Calculated properties

transition-state theory on RPBE with r2SCAN+rVV10's prefactor run on a single Cu adatom on Cu(111) with Ag in a quarter of its top layer (remark: not checked against measurements; the added element's arrangement is assumed; the prefactor is assumed, and may be tenfold off) finished: atomic exchange rate per path, adatom with surface atom, at 25 °C = 0.0058 s⁻¹, atomic exchange rate per path, adatom with surface atom, at 100 °C = 5.4 s⁻¹, atomic exchange rate per path, adatom with surface atom, at 250 °C = 13000 s⁻¹, atomic exchange rate per path, adatom with surface atom, at 400 °C = 1e+06 s⁻¹